HSE06 + spin-orbit coupling gives conduction electrons in monoclinic As1 Ga3 S3 (Cm, No. 8) a Seebeck coefficient (1e+18 cm⁻³ doping, 300 K) of -292 uV/K, a Seebeck coefficient (1e+19 cm⁻³ doping, 300 K) of -126 uV/K and a Seebeck coefficient (1e+20 cm⁻³ doping, 300 K) of -62 uV/K.
r²SCAN + spin-orbit coupling predicts that holes in TlSe-type In0.5Ga0.5Te (remark: The undoped crystal's own electrons and holes change the coefficient by 10 μV/K or more up to 10²⁰ per cm³ at 300 K, up to 10²⁰ at 600 K and up to 10²⁰ at 900 K, and the second set's often at heavier doping and lower temperature too. Those values, of which some even have their sign reversed, hang on the overlap, and on giving electrons and holes the same relaxation time. r2SCAN can close a real gap. HSE06 gives these bands a gap of 0.05 eV) has a Seebeck coefficient (1e+18 cm⁻³ doping, 300 K) of -12 uV/K, a Seebeck coefficient (1e+19 cm⁻³ doping, 300 K) of 7 uV/K, a Seebeck coefficient (1e+20 cm⁻³ doping, 300 K) of 74 uV/K and a Seebeck coefficient (1e+21 cm⁻³ doping, 300 K) of 14 uV/K.
HSE06 + spin-orbit coupling gives holes in orthorhombic As1 Bi1 S3 (Pnma, No. 62) a Seebeck coefficient (1e+18 cm⁻³ doping, 300 K) of 620 uV/K, a Seebeck coefficient (1e+19 cm⁻³ doping, 300 K) of 422 uV/K, a Seebeck coefficient (1e+20 cm⁻³ doping, 300 K) of 234 uV/K and a Seebeck coefficient (1e+21 cm⁻³ doping, 300 K) of 66 uV/K.
HSE06 + spin-orbit coupling predicts that holes in orthorhombic Bi2 O2 S1 (Pnnm, No. 58) has a Seebeck coefficient (1e+18 cm⁻³ doping, 300 K) of 584 uV/K, a Seebeck coefficient (1e+19 cm⁻³ doping, 300 K) of 386 uV/K, a Seebeck coefficient (1e+20 cm⁻³ doping, 300 K) of 192 uV/K and a Seebeck coefficient (1e+21 cm⁻³ doping, 300 K) of 99 uV/K.